Formula & Symmetry & Method & Result \\
\hline
KErS$_{2}$ & R-3m, rhombohedral & r2SCAN meta-GGA & density ρ 4.45 g/cm3; signed distance to the hull of all other phases (positive above) -122 meV atom⁻¹ \\
KZnSb & P6$_{3}$/mmc, hexagonal & r2SCAN+rVV10 & density ρ 4.12 g/cm3; signed distance to the hull of all other phases (positive above) -99 meV atom⁻¹; atomisation energy per atom 2.30 eV/atom \\